DFT results

KRh6As4 [P-6m2], H interstitial (H_i) by DFT-LDA => Eb of one added H atom -0.32 eV, volume occupied by a single inserted H atom 3.0 Å³, H-induced change in net cell magnetic moment (one atom added) 0.00 μ_B